Within rVV10, Sn4GeS4Se6 (P3m1, no. 156) (remark: without LO-TO splitting) is found to have a highest phonon wavenumber at q = 0 (without LO–TO splitting) of 303 cm⁻¹.

Hf2Ta2CN3 (P3m1) was studied in DFT-PBEsol, where its intrinsic resistivity at 300 K equals 41.7 uOhm cm.

Sn2TiSSe5 (P3m1, no. 156) was studied in rVV10, where its elastic tensor component C44 equals 8.95 GPa and its ν (Hill average) equals 0.279.

PbTi8Ge3 (Imm2, no. 44) was studied in DFT-r2SCAN, where its calculated density equals 6.804 g/cc, its mean nearest-neighbour distance equals 2.631 Å, its unit-cell parameter a equals 4.568 Å, its lattice constant b equals 10.88 Å, its lattice parameter c equals 7.933 Å and its mean Ge–neighbor distance (11 nearest neighbors) equals 2.817 Å.